DFT results

Compound & Space group & Method & Average volume per atom [Å3/atom] \\
\hline
Mg4LaZn3 & P4/mmm & DFT-LDA & 21 \\